DFT results

HSE06 predicts that Ge_Ga-H complex near the a-Al2O3/a-InGa3Zn2O8 interface (2.1 Å into the amorphous InGa3Zn2O8 from interface 1) (remark: one site in one model; includes a wider rearrangement of the stack; not checked against measurements) has a H dissociation energy to interstitial H 5.5 Å into a-InGa3Zn2O8, E_F at the VBM of a-InGa3Zn2O8 of -0.18 eV, a binding energy (positive if bound) relative to interstitial H 5.5 Å into the amorphous InGa3Zn2O8, Fermi level at mid-gap of amorphous InGa3Zn2O8 of -0.18 eV and an energy to release H to an interstitial site 5.5 Å into amorphous InGa3Zn2O8, Fermi level at the CBM of amorphous InGa3Zn2O8 of -0.18 eV.